r²SCAN run on triclinic Li2Rb2SiO4 (P-1, triclinic) finished: lattice thermal conductivity along the a axis at 300 K from the Boltzmann transport equation with r2SCAN = 1.47 W m⁻¹ K⁻¹, phonon thermal conductivity along b at 300 K from r²SCAN Boltzmann transport calculations = 1.43 W m⁻¹ K⁻¹, lattice thermal conductivity along the c axis at 300 K (BTE, r2SCAN) = 1.08 W m⁻¹ K⁻¹, cutoff MFP giving half of the total lattice thermal conductivity at 300 K by the BTE with the r2SCAN meta-GGA = 12.0 nm, average LTC at 300 K excluding isotope scattering, from r2SCAN Boltzmann transport calculations = 1.33 W m⁻¹ K⁻¹, four-phonon scattering fraction for heat-carrying modes at 300 K from the Boltzmann transport equation with r2SCAN = 16.0 %
r²SCAN run on tetragonal SnBe2SiP4 (I-4, tetragonal) finished: lattice thermal conductivity along the a axis at 300 K from the Boltzmann transport equation with r2SCAN = 46.22 W m⁻¹ K⁻¹, phonon thermal conductivity along b at 300 K from r²SCAN Boltzmann transport calculations = 46.22 W m⁻¹ K⁻¹, lattice thermal conductivity along the c axis at 300 K (BTE, r2SCAN) = 36.87 W m⁻¹ K⁻¹, cutoff MFP giving half of the total lattice thermal conductivity at 300 K by the BTE with the r2SCAN meta-GGA = 511.7 nm, average LTC at 300 K excluding isotope scattering, from r2SCAN Boltzmann transport calculations = 47.44 W m⁻¹ K⁻¹, four-phonon scattering fraction for heat-carrying modes at 300 K from the Boltzmann transport equation with r2SCAN = 4.6 %
r²SCAN run on rhombohedral WIn6O12 (R-3, rhombohedral) finished: lattice thermal conductivity along the a axis at 300 K from the Boltzmann transport equation with r2SCAN = 3.23 W m⁻¹ K⁻¹, phonon thermal conductivity along b at 300 K from r²SCAN Boltzmann transport calculations = 3.23 W m⁻¹ K⁻¹, lattice thermal conductivity along the c axis at 300 K (BTE, r2SCAN) = 4.06 W m⁻¹ K⁻¹, cutoff MFP giving half of the total lattice thermal conductivity at 300 K by the BTE with the r2SCAN meta-GGA = 37.0 nm, average LTC at 300 K excluding isotope scattering, from r2SCAN Boltzmann transport calculations = 3.51 W m⁻¹ K⁻¹, four-phonon scattering fraction for heat-carrying modes at 300 K from the Boltzmann transport equation with r2SCAN = 7.1 %
r²SCAN+rVV10 run on ilmenite-type sodium niobium oxide finished: lattice thermal conductivity along the a axis at 300 K from the Boltzmann transport equation with r2SCAN = 6.76 W m⁻¹ K⁻¹, phonon thermal conductivity along b at 300 K from r²SCAN Boltzmann transport calculations = 6.76 W m⁻¹ K⁻¹, lattice thermal conductivity along the c axis at 300 K (BTE, r2SCAN) = 3.32 W m⁻¹ K⁻¹, cutoff MFP giving half of the total lattice thermal conductivity at 300 K by the BTE with the r2SCAN meta-GGA = 26.3 nm, average LTC at 300 K excluding isotope scattering, from r2SCAN Boltzmann transport calculations = 5.62 W m⁻¹ K⁻¹, four-phonon scattering fraction for heat-carrying modes at 300 K from the Boltzmann transport equation with r2SCAN = 6.8 %